Computed values

Crystal	System	Theory	Remark	Smallest bonded Hf–O distance [Å]	Distance from Hf to its farthest bonded O neighbor [Å]	Closest Hf–F contact distance to the adsorbate [Å]	Longest Hf–F(ads) bond length [Å]
hydroxylated m-HfO2(-111) termination (per nm²: 2.3 terminal OH, 2.3 μ-OH, 2.3 H2O)	surface Hf atom (bonded to 6 O, and to 2 F of the adsorbate; 1.6 Å below the adsorbate-free surface's top heavy atom) beside reacted F2 (split into 2 × F (on Hf)), coverage 0.76 × 10¹⁴ cm⁻²	r2SCAN+rVV10	other products may be lower	2.02	2.35	1.93	2.33